DFT results

With transition-state theory on HSE06-D3(BJ)//r²SCAN+rVV10, we obtain for the reaction RuO2(OH)(μ-O)* + H2 → (RuO2(OH)(μ-O)·H2)* (with its H-H bond parted) on methylated amorphous SiO2 (a model of SiOCH), with 2.8 Si-CH3 and 1.4 OH per nm², carrying the product of C-H* + RuO4 → C-(RuO4·H)* (lateral cell area 1.45 nm², under 10 Pa of gas) (remark: not checked against measurements; a higher saddle may lie on the way; a spin crossing wasn't calculated; one patch of a glass that a learned potential made; the path was followed in a higher electronic state; the slab may have a lower form; with estimated vibrations) a common logarithm of the forward reaction rate coefficient (per second, from the adsorbed state) at 250 °C of -2.4.